[PBEsol on HSE06 geometries] wurtzite AlN (P63mc), zirconium substituting for aluminum neighboring sulfur substituting for nitrogen, charge 0, spin 1, about C3v symmetry, nucleus: N with 4 Al at 1.92 to 1.96 Å and 1 Zr at 2.46 Å, 2.46 Å from the atom with the most spin: isotropic hyperfine parameter A_iso of ¹⁴N = -1.22 MHz, ¹⁴N anisotropic hyperfine constant b (A∥ = a + 2b) = -0.61 MHz, quadrupolar coupling constant CQ for nitrogen-14 = 0.41 MHz, spin density integrated over the atom's Voronoi cell = 0.072 electrons
[DD-PBE0 on HSE06 geometries] β-Si3N4, oxygen interstitial defect neighboring magnesium substituting for silicon, charge -1, spin 1/2, about Cs symmetry, nucleus: N with 2 Si at 1.64 to 1.66 Å and 1 Mg at 1.92 Å, 2.75 Å from the atom with the most spin, mean of 2 alike: isotropic hyperfine parameter A_iso of ¹⁴N = 0.58 MHz, ¹⁴N anisotropic hyperfine constant b (A∥ = a + 2b) = 1.08 MHz, quadrupolar coupling constant CQ for nitrogen-14 = 1.55 MHz, spin density integrated over the atom's Voronoi cell = 0.016 electrons
[DD-PBE0 on HSE06 geometries] α-GaN, manganese substituting for gallium neighboring boron substituting for gallium, charge 0, spin 2, about C1 symmetry, nucleus: N with 3 Ga at 1.92 to 1.94 Å and 1 Mn at 2.00 Å, 2.0 Å from the atom with the most spin: isotropic hyperfine parameter A_iso of ¹⁴N = 2.52 MHz, ¹⁴N anisotropic hyperfine constant b (A∥ = a + 2b) = -0.63 MHz, quadrupolar coupling constant CQ for nitrogen-14 = -0.93 MHz, spin density integrated over the atom's Voronoi cell = 0.051 electrons
[DFT-HSE06] hexagonal BN, beryllium substituting for boron neighboring a boron-on-nitrogen antisite, at the measured lattice, charge 0, spin 1/2, about Cs symmetry, nucleus: N with 3 B at 1.41 to 1.46 Å, 2.66 Å from the atom with the most spin, mean of 2 alike: isotropic hyperfine parameter A_iso of ¹⁴N = 0.84 MHz, ¹⁴N anisotropic hyperfine constant b (A∥ = a + 2b) = 1.63 MHz, spin density integrated over the atom's Voronoi cell = 0.029 electrons, atomic s spin population ρs (PAW sphere) = 0.001 electrons, p-orbital spin population in the atom's PAW sphere = 0.020 electrons
[DFT-HSE06] ordered Hf0.5Zr0.5O2 (Pc), nitrogen substituting for oxygen neighboring nitrogen substituting for oxygen, polar orthorhombic phase, Hf and Zr in alternate (001) planes, charge +1, spin 1/2, on the O site with 1 Hf and 2 Zr at a mean 2.11 Å and the O site with 1 Hf and 2 Zr at a mean 2.11 Å, about C1 symmetry, nucleus: N with 1 N at 1.36 Å, 1 Zr at 2.06 Å and 1 Hf at 2.16 Å, part of the defect and with the most spin: isotropic hyperfine parameter A_iso of ¹⁴N = 19.7 MHz, ¹⁴N anisotropic hyperfine constant b (A∥ = a + 2b) = 27.7 MHz, quadrupolar coupling constant CQ for nitrogen-14 = -4.34 MHz, electric field gradient asymmetry parameter = 0.24, spin density integrated over the atom's Voronoi cell = 0.552 electrons, atomic s spin population ρs (PAW sphere) = 0.014 electrons